According to r²SCAN+rVV10 with HSE06 band edges, P-3m1 Pr2O2S(0001) on Fd-3m Si(111), fit 4 (remark: 4f levels left out) has a ΔE_v (Pr2O2S relative to Si) of -1.87 eV and a ΔE_c (Pr2O2S relative to Si) of 0.894 eV.

At the r²SCAN+rVV10 level, a P63/mmc AuSn (10-10)/F-43m BAs (110) junction (remark: this method failed a lab check: work of separation) shows a work of separation (WoS) of 1.30 J m-2.

According to r2SCAN, Zr4MnCu (space group P4/mcc, #124) has an average volume per atom of 19.5 Å³ per atom.

According to r²SCAN+rVV10 with HSE06 band edges, an I41/a BaAu2O4 (100)/P63mc ZnO (10-10) heterostructure has a ΔE_v (BaAu2O4 relative to ZnO) of -0.0111 eV and a ΔE_c (BaAu2O4 relative to ZnO) of 0.472 eV.